Calculated properties

| formula | space group | case | theory | formation energy [eV/atom] |
|---|---|---|---|---|
| Ba4Ga10Sb4O17 | P1 | NM calculation | r²SCAN | -2.02 |
| BaTi2PdAs4 | P-1 | - | r²SCAN | -0.93 |